First-principles data

Ni2CuSe6 in C2/m, monoclinic was studied in PBEsol+DMFT, where its largest long-lived d-shell local moment in the paramagnetic state equals 0.057 Bohr magnetons, its instantaneous d-shell moment (maximum over sites) equals 1.079 Bohr magnetons and its quasiparticle mass enhancement equals 1.089.

Within PBEsol+DMFT, Heusler MnCo2Sb in Fm-3m is found to have a largest long-lived d-shell local moment in the paramagnetic state of 3.560 Bohr magnetons and an instantaneous d-shell moment (maximum over sites) of 3.702 Bohr magnetons.

Within PBEsol+DMFT, Hf4Zr2FeAs2 in Amm2, orthorhombic (-3% [010] uniaxial strain, lateral dimensions fixed) is found to have a largest long-lived d-shell local moment in the paramagnetic state of 0.286 Bohr magnetons, an instantaneous d-shell moment (maximum over sites) of 1.758 Bohr magnetons and a quasiparticle mass enhancement of 1.088.

ZrTiZnGa in I-4m2, tetragonal (under biaxial strain of -1.2% in the (001) plane) was studied in PBEsol+DMFT, where its largest long-lived d-shell local moment in the paramagnetic state equals 0.308 Bohr magnetons, its instantaneous d-shell moment (maximum over sites) equals 1.679 Bohr magnetons and its quasiparticle mass enhancement equals 1.191.

Co5Pt2 in C2/m, monoclinic was studied in PBEsol+DMFT, where its largest long-lived d-shell local moment in the paramagnetic state equals 0.955 Bohr magnetons, its instantaneous d-shell moment (maximum over sites) equals 1.691 Bohr magnetons and its quasiparticle mass enhancement equals 2.430.

RhCo3Ag3Cu in P-4m2, tetragonal (under biaxial strain of -0.75% in the (110) plane) was studied in PBEsol+DMFT, where its largest long-lived d-shell local moment in the paramagnetic state equals 1.687 Bohr magnetons and its instantaneous d-shell moment (maximum over sites) equals 1.885 Bohr magnetons.

HfPtVS6 in P312, trigonal was studied in PBEsol+DMFT, where its largest long-lived d-shell local moment in the paramagnetic state equals 1.101 Bohr magnetons, its instantaneous d-shell moment (maximum over sites) equals 1.940 Bohr magnetons and its quasiparticle mass enhancement equals 2.021.

Within PBEsol+DMFT, TlFeSe2 in C2/m, monoclinic (uniaxial strain ε = -3% along [010]) (remark: not the ground state) is found to have a largest long-lived d-shell local moment in the paramagnetic state of 0.960 Bohr magnetons, an instantaneous d-shell moment (maximum over sites) of 2.045 Bohr magnetons and a quasiparticle mass enhancement of 1.964.

CaNiO2 in P4/mmm, tetragonal was studied in PBEsol+DMFT, where its largest long-lived d-shell local moment in the paramagnetic state equals 1.760 Bohr magnetons and its instantaneous d-shell moment (maximum over sites) equals 1.834 Bohr magnetons.

Within PBEsol+DMFT, TaMoSi3C5 in P3m1, trigonal is found to have a largest long-lived d-shell local moment in the paramagnetic state of 0.209 Bohr magnetons, an instantaneous d-shell moment (maximum over sites) of 1.756 Bohr magnetons and a quasiparticle mass enhancement of 1.115.

Ni3GeS4 in Fmm2 was studied in PBEsol+DMFT, where its largest long-lived d-shell local moment in the paramagnetic state equals 0.288 Bohr magnetons, its instantaneous d-shell moment (maximum over sites) equals 1.071 Bohr magnetons and its quasiparticle mass enhancement equals 1.822.

Co2Pt7 in P-31m, trigonal (at the lattice parameters of Rh2Pt7) was studied in PBEsol+DMFT, where its largest long-lived d-shell local moment in the paramagnetic state equals 1.698 Bohr magnetons and its instantaneous d-shell moment (maximum over sites) equals 1.940 Bohr magnetons.

Cs3MnCl5 in I4/mcm was studied in PBEsol+DMFT, where its largest long-lived d-shell local moment in the paramagnetic state equals 4.838 Bohr magnetons and its instantaneous d-shell moment (maximum over sites) equals 4.854 Bohr magnetons.

Within PBEsol+DMFT, CaCu2O3 in Pmmn (+1% biaxial strain in the (001) plane) is found to have a largest long-lived d-shell local moment in the paramagnetic state of 0.823 Bohr magnetons and an instantaneous d-shell moment (maximum over sites) of 0.930 Bohr magnetons.

Within PBEsol+DMFT, CoRh2Pd2 in I4/mmm, tetragonal is found to have a largest long-lived d-shell local moment in the paramagnetic state of 1.148 Bohr magnetons, an instantaneous d-shell moment (maximum over sites) of 1.811 Bohr magnetons and a quasiparticle mass enhancement of 1.959.

Within PBEsol+DMFT, Ti2MnCoSb2 in R3m, rhombohedral is found to have a largest long-lived d-shell local moment in the paramagnetic state of 2.115 Bohr magnetons and an instantaneous d-shell moment (maximum over sites) of 2.617 Bohr magnetons.

CuZnS2 in P3m1, trigonal was studied in PBEsol+DMFT, where its largest long-lived d-shell local moment in the paramagnetic state equals 0.009 Bohr magnetons, its instantaneous d-shell moment (maximum over sites) equals 0.326 Bohr magnetons and its quasiparticle mass enhancement equals 1.002.

Within PBEsol+DMFT, V4NO in I4_1md, tetragonal (at the lattice parameters of Ti4NO) is found to have a largest long-lived d-shell local moment in the paramagnetic state of 0.422 Bohr magnetons, an instantaneous d-shell moment (maximum over sites) of 1.953 Bohr magnetons and a quasiparticle mass enhancement of 1.539.

Within PBEsol+DMFT, Co4Al3Ga in P4/mmm, tetragonal (P = 10 GPa) is found to have a largest long-lived d-shell local moment in the paramagnetic state of 0.147 Bohr magnetons, an instantaneous d-shell moment (maximum over sites) of 1.322 Bohr magnetons and a quasiparticle mass enhancement of 1.367.

RbCrSe2 in R-3m, rhombohedral (at the lattice parameters of CsCrSe2) was studied in PBEsol+DMFT, where its largest long-lived d-shell local moment in the paramagnetic state equals 3.262 Bohr magnetons and its instantaneous d-shell moment (maximum over sites) equals 3.454 Bohr magnetons.

Ni2SiO4 spinel (uniaxial strain ε = -0.5% along [111]) was studied in PBEsol+DMFT, where its largest long-lived d-shell local moment in the paramagnetic state equals 1.878 Bohr magnetons and its instantaneous d-shell moment (maximum over sites) equals 1.910 Bohr magnetons.

Within PBEsol+DMFT, ZrRu2N in P4/nmm (on the lattice of ZrNb2N) is found to have a largest long-lived d-shell local moment in the paramagnetic state of 0.515 Bohr magnetons, an instantaneous d-shell moment (maximum over sites) of 1.683 Bohr magnetons and a quasiparticle mass enhancement of 1.574.

CoPt3 in Pm-3m, cubic (uniaxial strain ε = -0.75% along [110]) was studied in PBEsol+DMFT, where its largest long-lived d-shell local moment in the paramagnetic state equals 1.729 Bohr magnetons, its instantaneous d-shell moment (maximum over sites) equals 1.964 Bohr magnetons and its quasiparticle mass enhancement equals 3.865.

Fe2MnNi in Fm-3m, cubic (at the lattice parameters of Fe2MnPt) was studied in PBEsol+DMFT, where its largest long-lived d-shell local moment in the paramagnetic state equals 3.427 Bohr magnetons and its instantaneous d-shell moment (maximum over sites) equals 3.627 Bohr magnetons.

Within PBEsol+DMFT, Hf2Ti4NiSb in Pm, monoclinic (under biaxial strain of +1.6% in the (100) plane) is found to have a largest long-lived d-shell local moment in the paramagnetic state of 0.214 Bohr magnetons, an instantaneous d-shell moment (maximum over sites) of 1.678 Bohr magnetons and a quasiparticle mass enhancement of 1.195.

Fe in Fm-3m, cubic (+1.5% [111] uniaxial strain, lateral dimensions fixed) was studied in PBEsol+DMFT, where its largest long-lived d-shell local moment in the paramagnetic state equals 0.646 Bohr magnetons, its instantaneous d-shell moment (maximum over sites) equals 1.932 Bohr magnetons and its quasiparticle mass enhancement equals 1.942.

MoSn3Se8 in P3m1, trigonal was studied in PBEsol+DMFT, where its largest long-lived d-shell local moment in the paramagnetic state equals 1.010 Bohr magnetons, its instantaneous d-shell moment (maximum over sites) equals 2.123 Bohr magnetons and its quasiparticle mass enhancement equals 1.909.

Within PBEsol+DMFT, HfTi2Cr2N5 in R3m, rhombohedral (20% unlike-species pairs, R3m ordering) is found to have a largest long-lived d-shell local moment in the paramagnetic state of 2.381 Bohr magnetons and an instantaneous d-shell moment (maximum over sites) of 2.740 Bohr magnetons.

CoGeO2 in Cm, monoclinic (at the lattice parameters of MnGeO2) was studied in PBEsol+DMFT, where its largest long-lived d-shell local moment in the paramagnetic state equals 2.843 Bohr magnetons and its instantaneous d-shell moment (maximum over sites) equals 2.877 Bohr magnetons.

Within PBEsol+DMFT, Mg2TiPN4 in Fmm2, orthorhombic is found to have a largest long-lived d-shell local moment in the paramagnetic state of 0.906 Bohr magnetons and an instantaneous d-shell moment (maximum over sites) of 1.450 Bohr magnetons.

NaTiHfTe4 in Cm, monoclinic was studied in PBEsol+DMFT, where its largest long-lived d-shell local moment in the paramagnetic state equals 0.521 Bohr magnetons, its instantaneous d-shell moment (maximum over sites) equals 1.600 Bohr magnetons and its quasiparticle mass enhancement equals 1.391.

GdMnRuPb2 in I-4m2, tetragonal was studied in PBEsol+DMFT, where its largest long-lived d-shell local moment in the paramagnetic state equals 3.495 Bohr magnetons and its instantaneous d-shell moment (maximum over sites) equals 3.651 Bohr magnetons.